Computed values

Crystal, System, Theory, Remark, ²H quadrupole coupling constant C_Q [MHz], EFG tensor asymmetry
amorphous InGaZnO4 of low density (5.53 g/cm³), "H atom (neighbours In at 1.73 Å (which has 4 O); nearest O at 2.27 and 2.79 Å) at an O vacancy holding one H (charge +1; as H on metal; the missing O was bonded to 3 Ga and 1 Zn; nearest metals Ga at 2.1 Å, Zn at 2.2 Å, Ga at 2.4 Å, Ga at 2.5 Å and Ga at 3.1 Å)", DFT-r2SCAN, "such values missed their lab check, which had only other elements; a learned potential made the glass; the structure isn't a minimum in HSE06", 0.053, 0.05